Simulation summary

formula	system	functional	remark	E_th (thermochemical, 0 K) [eV]
gas-phase ion-pair formation e⁻ + GaMe2Br → GaMe2⁺ + Br⁻ + e⁻	-	CCSD(T)//ωB97X-D3(BJ)	not checked against measurements	6.83
gas-phase dissociative ionization e⁻ + tBuCl → CH3CCl(CH2)CH3 + H⁺ + 2 e⁻	parent molecule: tert-butyl chloride	PBE0-D3(BJ)//ωB97X-D3(BJ)	-	17.78
gas-phase dissociative ionization e⁻ + GaMe2(OiPr) → GaMe(OiPr) + CH3⁺ + 2 e⁻	-	r2SCAN-D4//ωB97X-D3(BJ)	not checked against measurements	13.07
gas-phase dissociative ionization e⁻ + RuCpH → RuCp + H⁺ + 2 e⁻	-	CCSD(T)//ωB97X-D3(BJ)	not checked against measurements; some of this molecule's thresholds have a large triples correction	16.90
the gas-phase dissociative ionization e⁻ + Zr(SiCl3)Cl3 → Zr(SiCl3)Cl2⁺ (rearranged) + Cl + 2 e⁻	-	ωB97M-V//ωB97X-D3(BJ)	not checked against measurements	11.43
the gas-phase ion-pair formation e⁻ + HfI → Hf⁺ + I⁻ + e⁻	-	r2SCAN-D4//ωB97X-D3(BJ)	not checked against measurements; an atom's spin-orbit lowering may be too small	7.04
gas-phase dissociative electron attachment e⁻ + BMe2(OCH2CF3) → BMe(OCH2CF3)⁻ + CH3	-	ωB97M-V//ωB97X-D3(BJ)	not checked against measurements	3.89
the gas-phase dissociative electron attachment e⁻ + TaO(OH)3 → TaO(OH)2 + OH⁻	-	B2GP-PLYP-D3(BJ)//ωB97X-D3(BJ)	not checked against measurements	3.79